With PBEsol, we obtain for N solute atom at the [1-10]-axis Σ11 symmetric tilt CSL boundary on the (113) plane of fcc Cu (solute coverage of one atom per 0.85 nm²) (remark: the same calculation in r2SCAN missed its lab check) a minimum segregation energy over all sites, relative to an interstitial site in bulk Cu (negative if bound) of -0.63 eV.